Within r²SCAN, a statistically disordered mixed crystal of Ba0.25Ca0.75Al4 (I4/mmm) is found to have an E_f of -0.23 eV per atom.
Within r²SCAN+rVV10 with HSE06 band edges, vanadium replacing Sn in Ag2CdSnSe3S (Cm) is found to have a (+1/0) charge transition level above the VBM of 0.27 eV and a donor ionization energy (+1/0) of 0.55 eV.
Within r²SCAN, the Zn3Sb4O6F6(100) surface (I-43m) (terminated by a half-occupied layer of O2F2, with 2 Sb beneath) is found to have a vertical relaxation of surface fluorine (negative towards the centre of the slab) of -0.14 Å and a vertical relaxation of surface oxygen (negative towards the centre of the slab) of 0.02 Å.
Within r²SCAN with HSE06 band edges, C replacing O (CO) in lithium hafnium oxide (Li2HfO3) (C2/c) (8f site at (0.23, 0.42, 0.51)) (remark: further charges may be stable) is found to have a no. of unpaired electrons for defect charge +4 of 0.00, a no. of unpaired electrons for defect charge +2 of 2, a no. of unpaired electrons for defect charge 0 of 2, a no. of unpaired electrons for defect charge -1 of 1 and a no. of unpaired electrons for defect charge -2 of 0.00.
The (211) surface of Zr2CoH5 (P4/ncc) (ending in H over H and H) was studied in r²SCAN, where its isotropic surface stress f (tensile positive) equals 2.2 N/m.
Fe2NbTe3 (P21/m) was studied in r²SCAN+rVV10, where its computed Eg (monolayer) equals 0.00 eV.
Interstitial O in Li2Mg2(SO4)3 (Pbcn) was studied in r²SCAN with HSE06 band edges, where its (+1/0) charge transition level above the VBM equals 1.73 eV, its donor ionization energy (+1/0) equals 6.04 eV, its acceptor ionization energy (0/−1) equals 3.82 eV, its (0/−1) charge transition level below the CBM equals 3.95 eV, its (−1/−2) charge transition level above the VBM equals 4.20 eV and its (−1/−2) charge transition level below the CBM equals 3.57 eV.
Within r²SCAN with HSE06 band edges, a vacancy on the Ba sublattice (VBa) in Ba3Al(BO3)3 (R-3) is found to have a no. of unpaired electrons for defect charge -1 of 1 and a no. of unpaired electrons for defect charge -2 of 0.00.